Calculated properties

Compound & Symmetry & Case & Functional & Result \\
\hline
Rh$_{2}$Pt(0001) surface & P-3m1 & 6.6 Å thin film & optB86b-vdW & DOS within ~0.2 eV of E$_{F}$ 2.130 states/eV per atom \\
TlMnAsI$_{6}$ & P312 & neutral As-on-I antisite defect (As$_{I}$), calculated in a cell of 27 atoms & PBEsol+DMFT & largest screened d-shell local moment in the paramagnetic phase 4.837 Bohr magnetons; maximum short-time (τ = 0) d-shell moment 4.853 Bohr magnetons \\